| Crystal | Case | Method | Remark | ΔE_vac vs. the unmodified surface (referenced to the potential deep in the slab) [eV] |
|---|---|---|---|---|
| HBr/In2O3(111) (bixbyite phase, coverage 0.6 nm⁻², clean starting surface) | surface unit cell of 1.78 nm² | r2SCAN+rVV10 | - | -0.03 |
| Si0.5Ge0.5(100), with OH on each dimer's Si and H on its Ge, on alternate sides of the row, after replacing 3.3 OH per nm² by Cl | surface unit cell of 1.23 nm² | rev-vdW-DF2//r2SCAN+rVV10 | one random arrangement of the alloy; r2SCAN+rVV10 missed its lab check on level shifts | 0.93 |
| surface-hydroxylated hexagonal La2O3(0001) with a rearranged, OH-bearing structure, after adsorption of 1.7 × 10¹⁴ HF molecules/cm² | surface unit cell of 1.20 nm² | r2SCAN+rVV10 | a rebuilt layer, which a real surface needn't reach | 0.29 |
| Ge(111), with one H on each top Ge atom, after replacing 2.4 H per nm² by I | 1.25 nm² cell | rev-vdW-DF2//r2SCAN+rVV10 | r2SCAN+rVV10 missed its lab check on level shifts | 0.57 |
| hydroxylated monoclinic HfO2(-111), with 2.3 terminal OH and 2.3 bridging OH per nm², after replacing 0.8 OH per nm² by F | 1.31 nm² cell | HSE06//r2SCAN+rVV10 | - | -0.03 |
| fluorinated α-Al2O3(0001) with 15.3 μ-F per nm², after adsorbing 2.9 HF/nm² | surface unit cell of 1.37 nm² | RPBE//r2SCAN+rVV10 | a rebuilt layer, which a real surface needn't reach | -0.27 |
| hydroxyl-terminated monoclinic ZrO2(-111) with 4.5 bridging OH/nm², loaded with 1.5 HF/nm² | surface unit cell of 1.33 nm² | rev-vdW-DF2//r2SCAN+rVV10 | a rebuilt layer, which a real surface needn't reach | 0.08 |
| (10-10) face of wurtzite-phase ZnO, initially adsorbate-free, following hydrogen uptake of 17.9 atoms/nm² | surface unit cell of 1.34 nm² | rev-vdW-DF2//r2SCAN+rVV10 | a rebuilt layer, which a real surface needn't reach | -0.12 |
| Si(100)-(2×1) passivated with one Cl per dimer atom, in which 5.1 Cl/nm² have been swapped for F | surface unit cell of 1.18 nm² | rev-vdW-DF2//r2SCAN+rVV10 | r2SCAN+rVV10 missed its lab check on level shifts | 0.38 |
| initially bare anatase TiO2(101), after replacing 5.2 O per nm² by S | surface unit cell of 1.16 nm² | r2SCAN+rVV10 | - | 0.78 |
| F-adsorbed InP(110) (θ = 4.1 F/nm², initially adsorbate-free surface) | surface unit cell of 1.47 nm² | rev-vdW-DF2//r2SCAN+rVV10 | a rebuilt layer, which a real surface needn't reach; r2SCAN+rVV10 missed its lab check on level shifts | 0.09 |
| α-cristobalite SiO2(101) with 4.9 F per nm², after replacing 1.8 O per nm² by 2 F each | 1.63 nm² cell | rev-vdW-DF2//r2SCAN+rVV10 | - | 0.06 |
| 4H-SiC(0001), with one H on each top Si atom, after replacing 6.1 H per nm² by F | 0.98 nm² cell | RPBE//r2SCAN+rVV10 | on the hexagonally stacked one of this polytype's two terraces; r2SCAN+rVV10 missed its lab check on level shifts | 1.08 |
| F-adsorbed GaN(10-10) (θ = 6.1 F/nm², initially adsorbate-free surface) | surface unit cell of 0.99 nm² | RPBE//r2SCAN+rVV10 | a rebuilt layer, which a real surface needn't reach | 1.73 |
| AlN(10-10), with one F on each top Al and one H on each top N, after replacing 2.2 N per nm² by 3 F each | surface unit cell of 0.93 nm² | HSE06//r2SCAN+rVV10 | a rebuilt layer, which a real surface needn't reach | -0.08 |
| Cl-substituted β-Si3N4(10-10) (4.5 N nm⁻² removed from the bare surface, 3 Cl added per N removed) | surface unit cell of 1.32 nm² | RPBE//r2SCAN+rVV10 | a rebuilt layer, which a real surface needn't reach | 0.14 |